Calculated properties

antifluorite Na2S (Fm-3m), (110) surface, 9.3 Å film by DFT (PBE) => average nearest-neighbour interatomic distance 2.773 angstrom, film thickness (nucleus to nucleus) 6.829 angstrom, separation of the closest pair of atoms 2.761 angstrom
PbSn3O8 (Cmmm), neutral O vacancy (site 1 of 3), 24-atom cell, from the pure elements by SevenNet-l3i5 (machine-learned potential) => E$_f$ 2.31 eV
MnCoTe (F-43m), Fe substituting for Co, 1 in 8 by DFT (PBEsol) => mean density of states in a window of roughly ±0.4 eV centred on E$_F$ 0.456 states/eV per atom, degree of spin polarisation around E$_F$ 95.57 %, total spin moment m$_s$ of the cell 31 μ_B, maximum local spin moment 3.423 μ_B
orthorhombic ordered Cd$_{0.5}$Zn$_{0.5}$O(010) surface (Pmc2$_1$), 6.1 Å thin film by DFT (PBE) => electron affinity χ 4.89 eV
trigonal Al$_2$NP(11$\bar{2}$0) surface (P3m1), 8.7 Å thin film by SCAN (remark: doubtful: it includes the strain energy of another functional's geometry) => surface energy σ 0.42 J/m2
orthorhombic SrGa$_2$In$_2$ (Imm2) by DFT (PBE) => mean density of states in a window of roughly ±0.2 eV centred on E$_F$ 0.302 states/eV per atom
TaS2 (R-3m) by PET-OMat-S (machine-learned potential) (remark: doubtful: it includes the strain energy of another functional's geometry) => ΔH$_f$ -1.02 eV atom⁻¹ [experiment: TaS2 (phase not stated): formation enthalpy -354 kJ/mol, or -1.223 eV/atom (298.15 K)]
orthorhombic TiVO$_4$(010) surface (Cmmm), 6.6 Å thin film by vdW-DF2 (remark: doubtful: it includes the strain energy of another functional's geometry) => surface energy σ 0.39 J/m2
monoclinic ordered Mg$_{0.2}$Zn$_{0.8}$S$_{0.8}$Se$_{0.2}$ (Cm), point defect V$_{Zn}$ (q = 0) (site 1 of 4), 30-atom cell, μ$_i$ = μ$_i$(pure element) by DFT (PBEsol) => E$_f$ 3.36 eV
phenacite-type trigermanium tetranitride, point defect H$_{i}$ (q = 0), supercell of 28 atoms, under nitrogen-rich conditions by PBE+D3(BJ) (remark: doubtful: it includes the strain energy of another functional's geometry) => E$_f$ 1.35 eV
cubic indium mononitride(110) surface (F$\bar{4}$3m), 7.1 Å thin film by PBE+D3(BJ) => electron affinity χ 4.62 eV [experiment: InN (P63mc): electron affinity 5.8 eV (approximate value)]
tetragonal barium ferroniobate (P4/mmm), point defect V$_{O}$ (q = 0) (next to 1 Fe and 1 Nb), supercell size: 30 atoms by HSEsol (remark: not the ground state) => total spin moment m$_s$ of the cell 13.64 μ_B, maximum local spin moment 3.965 μ_B
rhombohedral Sr$_2$F$_3$Cl(11$\bar{2}$0) surface (R3m), 4.2 Å thin film by DFT (PBE) => ionization potential 6.73 eV
triclinic ordered Sc$_{0.125}$Ga$_{0.125}$Al$_{0.75}$N (P1) by PET-OMAD-S (machine-learned potential) => Hill shear modulus 95.52 GPa, E$_{VRH}$ 244.9 GPa, highest Γ-point phonon frequency of the simulation cell 727.6 cm⁻¹, E$_{mix}$ (ref. GaAl$_3$N$_4$ and ScAl$_3$N$_4$, both Cm) 4.917 meV/atom, isotropic Poisson ratio (VRH) 0.282, longitudinal sound velocity v$_l$ (polycrystalline) 9.273 km/s
In2Ge2O7 (Fd-3m), neutral O interstitial, 44-atom cell, from the pure elements by DFT (PBE) => E$_f$ 2.06 eV
WSeTe (P63mc), sheet, 1 layer by PBE+D3(BJ) (remark: doubtful) => electron affinity χ 3.12 eV